Simulation summary

Compound; Symmetry; System; Theory; Mean nearest-neighbour distance [angstrom]; Film thickness t from the outermost nuclear positions [angstrom]; Minimum atomic pair distance r_min [angstrom]
Pd2Ni3; C2/m; (100) surface, 11.2 Å film; GGA-PBE; 2.527; 10.14; 2.493
rock-salt YN(001) slab; Fm-3m; 9.7 Å film; GGA-PBEsol; 2.330; 7.164; 2.322